- O66.67Ti33.33 glass, Ge_Ti, mean of the individual site values: HSE06 (remark: this method failed its lab check; a learned potential made the glass; the carrier often lies away from the defect) (−/2−) double acceptor level below the conduction band 0.49 eV